[DD-PBE0 on HSE06 geometries] monoclinic zirconia [P21/c, #14], C_O, charge +3, spin 1/2, on the O site with 3 Zr at a mean 2.09 Å, about C1 symmetry, nucleus: Zr with 7 O at 2.09 to 2.23 Å, 2.92 Å from the atom with the most spin: e²qQ/h (⁹¹Zr) = 26.7 MHz, integrated spin magnetization in the atom's Voronoi volume = 0.009 electrons
[HSE06] HfZrO4 [Pc], vacancy of O next to a vacancy of O, polar orthorhombic phase, Hf and Zr in alternate (001) planes, charge +1, spin 1/2, on the O site with 1 Hf and 2 Zr at a mean 2.11 Å and the O site with 2 Hf and 2 Zr at a mean 2.19 Å, about C1 symmetry, nucleus: Zr with 6 O at 2.10 to 2.21 Å, with the most spin: e²qQ/h (⁹¹Zr) = -56.9 MHz, asymmetry parameter η = 0.30, integrated spin magnetization in the atom's Voronoi volume = 0.261 electrons, site-projected net spin of s character (PAW sphere) = 0.024 electrons, p-projected spin magnetization within the atom's PAW sphere = 0.008 electrons, d-orbital spin population in the atom's PAW sphere = 0.075 electrons